compound; symmetry; method; remark; magnetic moment per atom [Bohr magnetons per atom]
AgFe2O4; R3m; r2SCAN; -; 0.85
S3O4Cl6; C2; r2SCAN+D4; -; 0.00
InAs; P4/nmm; PBE; -; 0.00
Li2FeCrO4; P2/c; PBE; -; 0.00
ZnCo(SeO3)2; C2; r2SCAN; -; 0.00
LiPdB; F-43m; r2SCAN; -; 0.00
Cu2TiBr6; C2/m; r2SCAN; -; 0.00
Os2Be2Si; I4/mmm; r2SCAN; -; 0.00
NiRh3Pt; Cm; PBE; -; 0.14
KPaF6; P-31c; r2SCAN+rVV10; -; 0.00
TiVPd2Ga2; P63/mmc; r2SCAN; -; 0.00
pyrite-type MgTe2; Pa-3; PBE; -; 0.00
U2TaC3; P-6m2; r2SCAN; -; 0.27
LaAgPb; F-43m; PBE; -; 0.00
U2CuGa3; Pmm2; r2SCAN; -; 0.97
LiEu2RhN2; Pmmm; r2SCAN; -; 2.25
KB5C; P4/nmm; PBE; -; 0.00
Sr2TiO3F2; P4/nmm; r2SCAN; -; 0.00
Ho3HfN4; Pm-3m; r2SCAN; 4f moments left out; 0.00
NaLuSiO4; Pnma; HSE06; -; 0.00
rock-salt GaN; -; r2SCAN+rVV10; -; 0.00
UO3; Cmcm; r2SCAN+rVV10; -; 0.00
CaGe2Cl4; C2/m; HSEsol; -; 0.00
MgMn3Te4; P-4m2; r2SCAN+rVV10; -; 0.00
KIO2F2; Pca2_1; PBE0; -; 0.00
K2Ti3F10; I4/mmm; r2SCAN+U; -; 0.00
LiAlS2; R-3m; r2SCAN; -; 0.00
HfPtAl; Pnma; PBE; -; 0.00
Ba3TiO5; I4/mcm; PBE; -; 0.00
NaBiTc2O6; R32; HSE06; -; 0.00
NaLuHf2O6; Pmn2_1; r2SCAN+rVV10; -; 0.00
SrBeWO5; C2/c; r2SCAN+U; -; 0.00